Calculated properties

Compound, Symmetry, Method, Remark, Result
Ge3N2O3, "Cmc21, #36", DFT-PBEsol, -, formation energy -0.89 eV per atom
Ga2Hf, "P6/mmm, #191", DFT-PBE, doubtful: the cell is unstable against strain in DFT, c11 132.2 GPa; c12 71.54 GPa; c13 123.9 GPa; c33 81.47 GPa; c44 58.51 GPa
HfZrGeTiO8, I-4, SevenNet-0 (machine-learned potential), without LO-TO splitting, ω_max(Γ) 727 1/cm
ZnPdMg2, "P4/mmm, #123", revPBE, -, formation energy -0.42 eV per atom